Computed values

## hexagonal LaRh₃ [P6₃/mmc, hexagonal], geometry optimized at the r²SCAN level
LAK + Boltzmann transport with a constant mean free path results
remark: the same calculation in r2SCAN missed its lab check
ordinary Hall effect (OHE) coefficient in a weak a-axis magnetic field at 295 K (negative for electrons): -2.34 ×10⁻¹⁰ m³/C
weak-field ordinary Hall constant at 295 K for a c-axis field (positive if hole-like): 2.65 ×10⁻¹⁰ m³/C
ordinary ⟨RH⟩ (295 K, B → 0, orientation average): -0.676 ×10⁻¹⁰ m³/C

## fluorite-type PtAl2 [Fm-3m]
RPBE + Boltzmann transport with electron-phonon scattering results
remark: the same calculation in r2SCAN missed its lab check on Hall coefficients for a constant mean free path
ordinary RH at 295 K (low-field limit, negative if electron-like): 1.35 ×10⁻¹⁰ m³/C
μ_Hall (T = 295 K, e-ph scattering only): 19 cm2/V·s

## orthorhombic Y₂Ir₃Si₅ [Ibam, orthorhombic], crystal structure from r2SCAN, cell edges c, a, b in order of increasing length
LAK + Boltzmann transport with a constant mean free path results
remark: the same calculation in r2SCAN missed its lab check
ordinary Hall effect (OHE) coefficient in a weak a-axis magnetic field at 295 K (negative for electrons): 4.35 ×10⁻¹⁰ m³/C
ordinary low-field Hall coefficient RH for B ∥ b at 295 K (negative for electrons): -2.92 ×10⁻¹⁰ m³/C
weak-field ordinary Hall constant at 295 K for a c-axis field (positive if hole-like): 3.06 ×10⁻¹⁰ m³/C
ordinary ⟨RH⟩ (295 K, B → 0, orientation average): 1.50 ×10⁻¹⁰ m³/C

## Ca2Pd3Sb4 [I4/mmm], r2SCAN structure
r2SCAN with spin–orbit coupling + Boltzmann transport with a constant relaxation time results
remark: the same calculation in r2SCAN missed its lab check on Hall coefficients for a constant mean free path; a component's sign depends on the scattering that is assumed; may not be converged; so anisotropic that a polycrystal's value can lie far from the mean
ordinary Hall effect (OHE) coefficient in a weak a-axis magnetic field at 295 K (negative for electrons): 0.933 ×10⁻¹⁰ m³/C
weak-field ordinary Hall constant at 295 K for a c-axis field (positive if hole-like): -3.18 ×10⁻¹⁰ m³/C
ordinary ⟨RH⟩ (295 K, B → 0, orientation average): -0.438 ×10⁻¹⁰ m³/C

## orthorhombic Ta₃B₄ [Immm, orthorhombic], r2SCAN-optimized geometry with lattice parameters a < b < c
LAK + Boltzmann transport with a constant mean free path results
remark: the same calculation in r2SCAN missed its lab check; a component's sign depends on the scattering that is assumed
ordinary Hall effect (OHE) coefficient in a weak a-axis magnetic field at 295 K (negative for electrons): -2.33 ×10⁻¹⁰ m³/C
ordinary low-field Hall coefficient RH for B ∥ b at 295 K (negative for electrons): -0.029 ×10⁻¹⁰ m³/C
weak-field ordinary Hall constant at 295 K for a c-axis field (positive if hole-like): -1.93 ×10⁻¹⁰ m³/C
ordinary ⟨RH⟩ (295 K, B → 0, orientation average): -1.43 ×10⁻¹⁰ m³/C

## monoclinic Pd₃Bi₂S₂ [C2/m, monoclinic], structure relaxed with r2SCAN, axes chosen so that a > b > c
HSE06 + Boltzmann transport with a constant relaxation time results
remark: the same calculation in r2SCAN missed its lab check on Hall coefficients for a constant mean free path; so anisotropic that a polycrystal's value can lie far from the mean
ordinary ⟨RH⟩ (295 K, B → 0, orientation average): 4.00 ×10⁻¹⁰ m³/C

## rhombohedral Nb₂Be₁₇ [R3̄m, rhombohedral], geometry optimized at the r²SCAN level
HSE06 + Boltzmann transport with a constant relaxation time results
remark: the same calculation in r2SCAN missed its lab check on Hall coefficients for a constant mean free path
ordinary Hall effect (OHE) coefficient in a weak a-axis magnetic field at 295 K (negative for electrons): 4.79 ×10⁻¹⁰ m³/C
weak-field ordinary Hall constant at 295 K for a c-axis field (positive if hole-like): 1.11 ×10⁻¹⁰ m³/C
ordinary ⟨RH⟩ (295 K, B → 0, orientation average): 3.56 ×10⁻¹⁰ m³/C

## tetragonal HfCuSiAs [P4/nmm, tetragonal], geometry optimized at the r²SCAN level
r2SCAN with spin–orbit coupling + Boltzmann transport with a constant relaxation time results
remark: the same calculation in r2SCAN missed its lab check on Hall coefficients for a constant mean free path; a component's sign depends on the scattering that is assumed; so anisotropic that a polycrystal's value can lie far from the mean
ordinary Hall effect (OHE) coefficient in a weak a-axis magnetic field at 295 K (negative for electrons): -2.56 ×10⁻¹⁰ m³/C
weak-field ordinary Hall constant at 295 K for a c-axis field (positive if hole-like): 5.03 ×10⁻¹⁰ m³/C
ordinary ⟨RH⟩ (295 K, B → 0, orientation average): -0.032 ×10⁻¹⁰ m³/C

## hexagonal HfMo₂ [P6₃/mmc, hexagonal], geometry optimized at the r²SCAN level
r2SCAN + Boltzmann transport with a constant relaxation time results
remark: this method missed its lab check on Hall coefficients for a constant mean free path
ordinary Hall effect (OHE) coefficient in a weak a-axis magnetic field at 295 K (negative for electrons): -0.638 ×10⁻¹⁰ m³/C
weak-field ordinary Hall constant at 295 K for a c-axis field (positive if hole-like): 5.28 ×10⁻¹⁰ m³/C
ordinary ⟨RH⟩ (295 K, B → 0, orientation average): 1.33 ×10⁻¹⁰ m³/C

## Mg3Pt2Al [Fd-3m], r2SCAN structure
r2SCAN + Boltzmann transport with a constant mean free path results
remark: this method missed its lab check; the bands' parts of the mean Hall coefficient nearly cancel, so unequal scattering could change even its sign
ordinary RH at 295 K (low-field limit, negative if electron-like): -0.824 ×10⁻¹⁰ m³/C

## hexagonal LuIr₃B₂ [P6/mmm, hexagonal], geometry optimized at the r²SCAN level
r2SCAN + Boltzmann transport with a constant mean free path results
remark: this method missed its lab check; the mean Hall coefficient's sign depends on the scattering that is assumed; the bands' parts of the mean Hall coefficient nearly cancel, so unequal scattering could change even its sign; so anisotropic that a polycrystal's value can lie far from the mean
ordinary Hall effect (OHE) coefficient in a weak a-axis magnetic field at 295 K (negative for electrons): 1.37 ×10⁻¹⁰ m³/C
weak-field ordinary Hall constant at 295 K for a c-axis field (positive if hole-like): -4.93 ×10⁻¹⁰ m³/C
ordinary ⟨RH⟩ (295 K, B → 0, orientation average): -0.730 ×10⁻¹⁰ m³/C

## CaCu5-type YCu5 [P6/mmm], r2SCAN structure
HSE06 + Boltzmann transport with a constant mean free path results
remark: the same calculation in r2SCAN missed its lab check; so anisotropic that a polycrystal's value can lie far from the mean
ordinary Hall effect (OHE) coefficient in a weak a-axis magnetic field at 295 K (negative for electrons): -0.936 ×10⁻¹⁰ m³/C
weak-field ordinary Hall constant at 295 K for a c-axis field (positive if hole-like): -3.64 ×10⁻¹⁰ m³/C
ordinary ⟨RH⟩ (295 K, B → 0, orientation average): -1.84 ×10⁻¹⁰ m³/C

## β-Ta₂H [C222, orthorhombic], r2SCAN-optimized geometry with lattice parameters a < b < c
LAK + Boltzmann transport with a constant mean free path results
remark: the same calculation in r2SCAN missed its lab check
ordinary Hall effect (OHE) coefficient in a weak a-axis magnetic field at 295 K (negative for electrons): 2.69 ×10⁻¹⁰ m³/C
ordinary low-field Hall coefficient RH for B ∥ b at 295 K (negative for electrons): 1.54 ×10⁻¹⁰ m³/C
weak-field ordinary Hall constant at 295 K for a c-axis field (positive if hole-like): 0.841 ×10⁻¹⁰ m³/C
ordinary ⟨RH⟩ (295 K, B → 0, orientation average): 1.69 ×10⁻¹⁰ m³/C

## bcc Ta, geometry optimized at the r²SCAN level
HSE06 + Boltzmann transport with a constant relaxation time results
remark: the same calculation in r2SCAN missed its lab check on Hall coefficients for a constant mean free path
ordinary RH at 295 K (low-field limit, negative if electron-like): 0.778 ×10⁻¹⁰ m³/C

## C14 TaCr₂, geometry optimized at the r²SCAN level
HSE06 + Boltzmann transport with a constant mean free path results
remark: the same calculation in r2SCAN missed its lab check; the mean Hall coefficient's sign depends on the scattering that is assumed
ordinary Hall effect (OHE) coefficient in a weak a-axis magnetic field at 295 K (negative for electrons): 0.016 ×10⁻¹⁰ m³/C
weak-field ordinary Hall constant at 295 K for a c-axis field (positive if hole-like): -0.081 ×10⁻¹⁰ m³/C
ordinary ⟨RH⟩ (295 K, B → 0, orientation average): -0.016 ×10⁻¹⁰ m³/C

## Fe3C-type Pt₃Si, crystal structure from r2SCAN, cell edges c, a, b in order of increasing length
LAK + Boltzmann transport with a constant relaxation time results
remark: the same calculation in r2SCAN missed its lab check on Hall coefficients for a constant mean free path; a component's sign depends on the scattering that is assumed
ordinary Hall effect (OHE) coefficient in a weak a-axis magnetic field at 295 K (negative for electrons): 9.71 ×10⁻¹⁰ m³/C
ordinary low-field Hall coefficient RH for B ∥ b at 295 K (negative for electrons): 0.192 ×10⁻¹⁰ m³/C
weak-field ordinary Hall constant at 295 K for a c-axis field (positive if hole-like): 11.4 ×10⁻¹⁰ m³/C
ordinary ⟨RH⟩ (295 K, B → 0, orientation average): 7.10 ×10⁻¹⁰ m³/C

## rhombohedral La₃Pt₄ [R3̄, rhombohedral], geometry optimized at the r²SCAN level
r2SCAN + Boltzmann transport with a constant relaxation time results
remark: this method missed its lab check on Hall coefficients for a constant mean free path; the mean Hall coefficient's sign depends on the scattering that is assumed
ordinary Hall effect (OHE) coefficient in a weak a-axis magnetic field at 295 K (negative for electrons): 2.15 ×10⁻¹⁰ m³/C
weak-field ordinary Hall constant at 295 K for a c-axis field (positive if hole-like): 12.5 ×10⁻¹⁰ m³/C
ordinary ⟨RH⟩ (295 K, B → 0, orientation average): 5.59 ×10⁻¹⁰ m³/C

## hexagonal LuRh₃B₂ [P6/mmm, hexagonal], geometry optimized at the r²SCAN level
r2SCAN with spin–orbit coupling + Boltzmann transport with a constant mean free path results
remark: the same calculation in r2SCAN missed its lab check; may not be converged; so anisotropic that a polycrystal's value can lie far from the mean
ordinary Hall effect (OHE) coefficient in a weak a-axis magnetic field at 295 K (negative for electrons): 1.75 ×10⁻¹⁰ m³/C
weak-field ordinary Hall constant at 295 K for a c-axis field (positive if hole-like): 0.793 ×10⁻¹⁰ m³/C
ordinary ⟨RH⟩ (295 K, B → 0, orientation average): 1.43 ×10⁻¹⁰ m³/C

## body-centered cubic Ba, geometry optimized at the r²SCAN level
HSE06 + Boltzmann transport with a constant relaxation time results
remark: the same calculation in r2SCAN missed its lab check on Hall coefficients for a constant mean free path; the structure isn't fully relaxed
ordinary RH at 295 K (low-field limit, negative if electron-like): 10.3 ×10⁻¹⁰ m³/C

## AgSbTe2 [P4/mmm], r2SCAN structure
LAK + Boltzmann transport with a constant mean free path results
remark: the same calculation in r2SCAN missed its lab check; without dispersion, so weakly bound layers or chains may lie too far apart; the lattice has imaginary phonons at 295 K in one or more functionals; the mean Hall coefficient's sign depends on the scattering that is assumed; may not be converged
ordinary Hall effect (OHE) coefficient in a weak a-axis magnetic field at 295 K (negative for electrons): -0.559 ×10⁻¹⁰ m³/C
weak-field ordinary Hall constant at 295 K for a c-axis field (positive if hole-like): -0.868 ×10⁻¹⁰ m³/C
ordinary ⟨RH⟩ (295 K, B → 0, orientation average): -0.662 ×10⁻¹⁰ m³/C

## monoclinic HfTe₃ [P2₁/m, monoclinic], r²SCAN meta-GGA geometry, axes labelled c, a, b from longest to shortest
PBEsol + Boltzmann transport with a constant mean free path results
remark: the same calculation in r2SCAN missed its lab check; without dispersion, so weakly bound layers or chains may lie too far apart; so anisotropic that a polycrystal's value can lie far from the mean; numerically unsure, as it hardly conducts in one direction
ordinary ⟨RH⟩ (295 K, B → 0, orientation average): -10.4 ×10⁻¹⁰ m³/C

## YOsB2 [Pnma], r2SCAN structure, axes b < a < c
r2SCAN + Boltzmann transport with a constant relaxation time results
remark: this method missed its lab check on Hall coefficients for a constant mean free path; a component's sign depends on the scattering that is assumed
ordinary Hall effect (OHE) coefficient in a weak a-axis magnetic field at 295 K (negative for electrons): -16.7 ×10⁻¹⁰ m³/C
ordinary low-field Hall coefficient RH for B ∥ b at 295 K (negative for electrons): -7.51 ×10⁻¹⁰ m³/C
weak-field ordinary Hall constant at 295 K for a c-axis field (positive if hole-like): -7.64 ×10⁻¹⁰ m³/C
ordinary ⟨RH⟩ (295 K, B → 0, orientation average): -10.6 ×10⁻¹⁰ m³/C

## tetragonal HfCo₂Si₂ [I4/mmm, tetragonal], geometry optimized at the r²SCAN level
r2SCAN + Boltzmann transport with a constant mean free path results
remark: this method missed its lab check; a component's sign depends on the scattering that is assumed; the bands' parts of the mean Hall coefficient nearly cancel, so unequal scattering could change even its sign
ordinary Hall effect (OHE) coefficient in a weak a-axis magnetic field at 295 K (negative for electrons): 0.421 ×10⁻¹⁰ m³/C
weak-field ordinary Hall constant at 295 K for a c-axis field (positive if hole-like): -0.143 ×10⁻¹⁰ m³/C
ordinary ⟨RH⟩ (295 K, B → 0, orientation average): 0.233 ×10⁻¹⁰ m³/C

## orthorhombic BaPtAs₂ [Cmcm, orthorhombic], crystal structure from r2SCAN, cell edges c, a, b in order of increasing length
HSE06 + Boltzmann transport with a constant mean free path results
remark: the same calculation in r2SCAN missed its lab check; so anisotropic that a polycrystal's value can lie far from the mean
ordinary Hall effect (OHE) coefficient in a weak a-axis magnetic field at 295 K (negative for electrons): -5.89 ×10⁻¹⁰ m³/C
ordinary low-field Hall coefficient RH for B ∥ b at 295 K (negative for electrons): 1.97 ×10⁻¹⁰ m³/C
weak-field ordinary Hall constant at 295 K for a c-axis field (positive if hole-like): 12.4 ×10⁻¹⁰ m³/C
ordinary ⟨RH⟩ (295 K, B → 0, orientation average): 2.83 ×10⁻¹⁰ m³/C

## orthorhombic CaNiIn₂ [Cmcm, orthorhombic], r2SCAN-relaxed structure, a < c < b
HSE06 + Boltzmann transport with a constant relaxation time results
remark: the same calculation in r2SCAN missed its lab check on Hall coefficients for a constant mean free path; a component's sign depends on the scattering that is assumed
ordinary Hall effect (OHE) coefficient in a weak a-axis magnetic field at 295 K (negative for electrons): 0.237 ×10⁻¹⁰ m³/C
ordinary low-field Hall coefficient RH for B ∥ b at 295 K (negative for electrons): 2.59 ×10⁻¹⁰ m³/C
weak-field ordinary Hall constant at 295 K for a c-axis field (positive if hole-like): 0.481 ×10⁻¹⁰ m³/C
ordinary ⟨RH⟩ (295 K, B → 0, orientation average): 1.10 ×10⁻¹⁰ m³/C

## Ir3Si [I4/mcm], r2SCAN structure
r2SCAN + Boltzmann transport with a constant relaxation time results
remark: this method missed its lab check on Hall coefficients for a constant mean free path; the mean Hall coefficient's sign depends on the scattering that is assumed
ordinary Hall effect (OHE) coefficient in a weak a-axis magnetic field at 295 K (negative for electrons): -0.185 ×10⁻¹⁰ m³/C
weak-field ordinary Hall constant at 295 K for a c-axis field (positive if hole-like): -0.417 ×10⁻¹⁰ m³/C
ordinary ⟨RH⟩ (295 K, B → 0, orientation average): -0.262 ×10⁻¹⁰ m³/C

## rhombohedral BaPb₃ [R3̄m, rhombohedral], geometry optimized at the r²SCAN level
r2SCAN with spin–orbit coupling + Boltzmann transport with a constant mean free path results
remark: the same calculation in r2SCAN missed its lab check; so anisotropic that a polycrystal's value can lie far from the mean
ordinary Hall effect (OHE) coefficient in a weak a-axis magnetic field at 295 K (negative for electrons): -4.97 ×10⁻¹⁰ m³/C
weak-field ordinary Hall constant at 295 K for a c-axis field (positive if hole-like): -4.20 ×10⁻¹⁰ m³/C
ordinary ⟨RH⟩ (295 K, B → 0, orientation average): -4.71 ×10⁻¹⁰ m³/C

## γ-MoC [P6̄m2, hexagonal], geometry optimized at the r²SCAN level
LAK + Boltzmann transport with a constant relaxation time results
remark: the same calculation in r2SCAN missed its lab check on Hall coefficients for a constant mean free path
ordinary Hall effect (OHE) coefficient in a weak a-axis magnetic field at 295 K (negative for electrons): 6.26 ×10⁻¹⁰ m³/C
weak-field ordinary Hall constant at 295 K for a c-axis field (positive if hole-like): 8.92 ×10⁻¹⁰ m³/C
ordinary ⟨RH⟩ (295 K, B → 0, orientation average): 7.15 ×10⁻¹⁰ m³/C

## NiGe2 [Cmce], r2SCAN structure, axes c < b < a
r2SCAN with spin–orbit coupling + Boltzmann transport with a constant mean free path results
remark: the same calculation in r2SCAN missed its lab check
ordinary Hall effect (OHE) coefficient in a weak a-axis magnetic field at 295 K (negative for electrons): 4.13 ×10⁻¹⁰ m³/C
ordinary low-field Hall coefficient RH for B ∥ b at 295 K (negative for electrons): -1.11 ×10⁻¹⁰ m³/C
weak-field ordinary Hall constant at 295 K for a c-axis field (positive if hole-like): -1.62 ×10⁻¹⁰ m³/C
ordinary ⟨RH⟩ (295 K, B → 0, orientation average): 0.468 ×10⁻¹⁰ m³/C

## fcc Cu, geometry optimized at the r²SCAN level
HSE06 + Boltzmann transport with a constant relaxation time results
remark: the same calculation in r2SCAN missed its lab check on Hall coefficients for a constant mean free path
ordinary RH at 295 K (low-field limit, negative if electron-like): -0.472 ×10⁻¹⁰ m³/C

## orthorhombic NbRhP [Pnma, orthorhombic], r²SCAN meta-GGA geometry, axes labelled c, a, b from longest to shortest
LAK + Boltzmann transport with a constant mean free path results
remark: the same calculation in r2SCAN missed its lab check; a component's sign depends on the scattering that is assumed
ordinary Hall effect (OHE) coefficient in a weak a-axis magnetic field at 295 K (negative for electrons): 0.352 ×10⁻¹⁰ m³/C
ordinary low-field Hall coefficient RH for B ∥ b at 295 K (negative for electrons): -5.61 ×10⁻¹⁰ m³/C
weak-field ordinary Hall constant at 295 K for a c-axis field (positive if hole-like): -3.17 ×10⁻¹⁰ m³/C
ordinary ⟨RH⟩ (295 K, B → 0, orientation average): -2.81 ×10⁻¹⁰ m³/C

## cubic Au₂TiAl [Fm3̄m, cubic], geometry optimized at the r²SCAN level
HSE06 + Boltzmann transport with a constant relaxation time results
remark: the same calculation in r2SCAN missed its lab check on Hall coefficients for a constant mean free path; the lattice has imaginary phonons at 295 K in one or more functionals
ordinary RH at 295 K (low-field limit, negative if electron-like): -4.03 ×10⁻¹⁰ m³/C